Crystal & Space group & System & Theory & Remark & Result \\
\hline
reaction Ru(EtCp)(dmpd)* → Ru(EtCp)* + dmpd* on Ru(0001) precovered with 7.5 NH per nm² & - & 1.59 nm² cell, dmpd: 2,4-dimethylpentadienyl & RPBE//rev-vdW-DF2 & the layer has a lower arrangement that the search missed; DFT didn't follow the whole path; the reactant is unbound in this method, so this means little & barrier height from the adsorbed reactant to the transition state 2.84 eV \\
one Pt adatom at the A step of Au(111), the step with a square microfacet & - & - & RPBE & the same calculation in r2SCAN+rVV10 missed its lab check on barriers & diffusion barrier for hops on the terrace above the step 0.182 eV; diffusion barrier for hopping along the lower step edge 0.685 eV; step-descent barrier by hopping, from the upper step edge 0.550 eV; excess energy of the hop-down transition state over the terrace-hop transition state 0.249 eV; descent saddle-point energy for the exchange mechanism, relative to the upper-edge adsorption site 0.000 eV; ΔE_ES for the exchange mechanism, E_TS(descent) − E_TS(terrace) -0.301 eV \\
AlCl3 adsorbed on Al-terminated RuAl(100) precovered with 13.0 F per nm² & - & 1.07 nm² cell & RPBE//rev-vdW-DF2 & the same calculation in rev-vdW-DF2 missed its lab check on clean surfaces; the surface itself rearranges; the layer rearranges into a higher form than its reference, and a lower one may exist; it binds differently on the clean surface & E_ads − E_ads(clean surface), positive if weaker 1.44 eV \\
Ti2AlC & P63/mmc & Pd_Ti center & RPBE on r2SCAN geometries & not checked against measurements & defect formation energy of dissolved Pd, chemical potentials fixed by bulk Pd and bulk Ti 2.11 eV \\
elemental silicon (Si) & - & S_Si–Zn_Si pair, charge +1, spin 1/2, about Cs symmetry, nucleus: S with 3 Si at 2.34 to 2.35 Å and 1 Zn at 2.59 Å, part of the defect, 4.03 Å from the atom with the most spin & DD-PBE0 on HSE06 geometries & probably depends on the cell's size; the isotropic part lacks core polarization & ³³S hfcc a_iso -1.11 MHz; anisotropic ³³S hyperfine parameter b (A∥ = a + 2b) 0.59 MHz \\
MgAl2O4 spinel & Fd-3m & Ta on Al's site, with the pure elements as reservoirs & DFT-HSE06 & a hybrid suits this metal reservoir poorly; not checked against measurements & energy of defect formation with the Fermi level at the gap centre 2.46 eV; defect charge state q (E_F at midgap) 2 e; formation energy (charge +2, Fermi level at VBM) -4.73 eV; formation energy (charge +1, Fermi level at VBM) -0.61 eV; formation energy (charge 0, Fermi level at VBM) 4.59 eV; formation energy (charge -1, Fermi level at VBM) 10.78 eV \\
ordered In0.25Al0.75P & P-43m & Sn_P center, an ordered alloy & DFT-HSE06 & not checked against measurements & 300 K emission peak width (FWHM) for capture of a CBM electron by the 0 charge state 0.33 eV \\
amorphous indium zinc oxide with an atomic In:Zn ratio of 2:1 & - & O atom (bonded to 4 In; 3.57 Å from the defect) at interstitial H (charge -1; as a hydroxyl; nearest metals Zn at 2.2 Å, In at 2.3 Å, In at 2.4 Å, In at 2.6 Å and Zn at 2.7 Å) & LAK on r2SCAN geometries & such values missed their lab check; a learned potential made the glass; it may ionize in a larger cell; metals trap two of the electrons, and in HSE06 such forms are almost never as stable as charge +1; includes a lasting rearrangement of the glass & NQCC C_Q for ¹⁷O -1.36 MHz \\
4H-carborundum & - & complex formed by a vanadium substitutional on Si and a vacancy on the Si sublattice, on the hexagonal site of Si and the quasi-cubic site of Si, net spin 1 μB at charge 0 and 2 μB at charge -1 & HISS & the same atoms are lower as another defect; the spin is unsure; may be a broken-symmetry spin state & configuration-coordinate difference ΔQ between the q = 0 and q = -1 equilibrium geometries 0.79 amu^½ Å; maximum atomic displacement between charge states 0 and -1 0.07 Å \\
N2H4 on EtCp-precovered Mo(110) (2.3 EtCp/nm²) & - & 1.75 nm² cell & RPBE//rev-vdW-DF2 & the same calculation in rev-vdW-DF2 missed its lab check on clean surfaces & adsorption energy (negative values indicate binding) -0.02 eV \\
amorphous indium zinc oxide with an atomic In:Zn ratio of 5:1 & - & hydroxyl's H at interstitial H (charge -1; with two electrons trapped on metals) & LAK on r2SCAN geometries & such values missed their lab check, which had only other elements; a learned potential made the glass; most sites may ionize in a larger cell; some sites aren't minima in HSE06; most sites include a lasting rearrangement of the glass; most sites are probably less stable than at charge +1 & mean abs(C_Q) for ²H over the 4 sites whose O is coordinated to 1 In + 1 Zn 0.229 MHz \\
hydroxylated α-cristobalite SiO2(101) with 4.9 single silanols per nm² & - & reaction O-Sb(NMe2)2* + O → O-Sb(NMe2)(NMeCH2)* + OH (hydrogen abstraction by a radical; following O-H* + Sb(NMe2)3 → O-Sb(NMe2)2* + HNMe2; the grafted Sb is bonded to one O of the surface), 1.63 nm² cell & ωB97M-V//r2SCAN+rVV10 & not checked against measurements & E(separated products) − E(separated reactants) -0.45 eV \\
orthorhombic Hf0.5Zr0.5O2(100) on amorphous SiO2 & - & O atom (bonded to 2 Si at 1.56 to 1.71 Å with an angle of 134°; 1.8 Å from the defect's centre; 5.9 Å into the amorphous SiO2 from the other interface) at an O vacancy (charge +2; 5.8 Å into the amorphous SiO2 from the interface) in a stack & HSE06 ΔSCF & atoms' shifts narrowly missed their lab check; one small model of the interface; the alloy is an ordered stand-in; includes this model's interface dipole & O 1s XPS shift relative to the mean line of pristine orthorhombic Hf0.5Zr0.5O2 4.62 eV \\
antimony tritelluride (Sb2Te3) & - & recoil event initiated on the tellurium sublattice, tetradymite structure, bonded to 6 Sb, 140-atom cell at 0 K, at r2SCAN+rVV10's lattice, kicked about 3° off [0001], 48° from pointing at a bonded neighbour, on a line that passes 2.4 Å from the Sb atom 2.1 Å ahead, one trajectory after a recoil of 10.9 eV & PBEsol on r2SCAN geometries & not checked against measurements & trajectory's peak potential energy above that of the defect-free crystal 7.88 eV \\
F ligand detachment on Al-terminated NiAl(100) (Al(CH3CH(CH2)CH3)F → Al(CH3CH(CH2)CH3) + F, all species adsorbed) & - & - & rev-vdW-DF2 & - & length of the breaking Al-F bond in the transition state 2.95 Å; magnitude of the imaginary vibrational wavenumber at the saddle point, slab kept rigid 67 cm⁻¹; ΔZPE‡ (forward) -0.01 eV \\
amorphous In-Ga oxide (In:Ga = 1:5) & - & O atom (neighbours Ga at 1.84 Å (which has 5 O), Ga at 1.87 Å (4 O), Ga at 1.97 Å (6 O)), defect-free, quenched sample 8 & LAK ΔSCF on r2SCAN geometries & not checked against measurements; a learned potential made the glass & ΔBE(O 1s) relative to the O mean in the defect-free film -0.10 eV \\
hydroxyl-covered anatase TiO2(001) with a terminal OH density of 4.7 × 10¹⁴ cm⁻² & - & surface Ti atom (bonded to 6 O; 1.5 Å below the adsorbate-free surface's top heavy atom) beside intact adsorbed MoF6, coverage 0.78 per nm² & PBEsol ΔSCF on r2SCAN+rVV10 geometries & its lab check passed, but had no case like this; the real surface's full reconstruction is left out; at best metastable, as a reacted form is lower; less sure for a transition metal in a compound & Ti 2p3/2 BE shift from the substrate signal -0.01 eV \\
zinc-blende ZnS & F-43m & vanadium (V, which isn't a vacancy) on Zn's site, net spin 2 μB at charge +1 and 3 μB at charge 0 & DFT-r2SCAN & such barriers missed their lab check, and real ones can be far lower & Marcus-theory energy barrier to electron capture, initial charge +1 0.35 eV; hole capture barrier E_b (classical, CCD, initial charge state q = 0) 0.71 eV; Marcus barrier for valence-band hole capture by the 0 charge state 0.66 eV \\
vacancy–hydrogen complex with two H in one V_O in low-density amorphous InGaZnO4 (4.75 g/cm³) & - & - & HISS & a learned potential made the glass; not checked against measurements & σ(E_a,min) over sites for a single metal-to-metal H hop, q = 0 0.30 eV \\
oxygen vacancy with incorporated fluorine near the interface between amorphous ZrO2 and the amorphous Al2O3 beneath it & - & 1.8 Å into the amorphous ZrO2 from interface 1 & HISS & one site in one model; not checked against measurements & binding energy E_b referenced to an isolated F atom, positive for a bound state, with the defect charge unchanged at +1 6.57 eV; dissociation energy for release of a free F atom, E_F = E_CBM of a-ZrO2 6.00 eV \\
2H-MoSe2 (P63/mmc) with Sn on 4.17% of the Mo sites (6.7×10²⁰ cm⁻³) & - & bulk layered crystal, periodic array of neutral dopants, at the undoped r2SCAN+rVV10 lattice, no spin-orbit coupling & LAK on r2SCAN+rVV10 geometries & not checked against measurements; one dopant per cell can't show mixed charge states & no. of free carriers per dopant (host conduction or valence band) 0.00 \\
germanium (Ge) & Fd-3m & copper interstitial at the 90° Shockley partial, Burgers vector 1/6⟨112⟩, line along ⟨110⟩, glide plane (111), core structure: glide set, with the single-period reconstruction, one defect per 16.1 Å of line & HSE06 on r2SCAN geometries & the same calculation in r2SCAN missed its lab check in Si; the clean core has a lower form, which was corrected for; an electronic state is unsure & defect–dislocation binding energy at E_F = E_V + 0.04 eV, positive for attraction 0.49 eV; defect–dislocation binding energy at E_F = E_V + 0.61 eV, positive for attraction 1.11 eV \\
gallium mononitride (GaN) & - & As_N–Fe_Ga pair, charge -1, spin 2, about C1 symmetry, nucleus: Ga with 4 N at 1.94 to 1.95 Å, 4.64 Å from the atom with the most spin & DFT-HSE06 & the isotropic part lacks core polarization & ⁶⁹Ga principal hyperfine coupling constant (smallest in magnitude) 14.4 MHz; ⁶⁹Ga A-tensor eigenvalue of intermediate magnitude 14.4 MHz; largest-magnitude principal value of the ⁶⁹Ga hyperfine tensor 17.4 MHz \\
dipolar dissociation (DD) channel e⁻ + MnBr(CO)3 → Br⁻ + [Mn(CO)3]⁺ + e⁻ (gas phase) & - & - & CCSD(T)//ωB97X-D3(BJ) & not checked against measurements; some of this molecule's thresholds have a large triples correction & thermochemical threshold E_th(0 K) 7.27 eV \\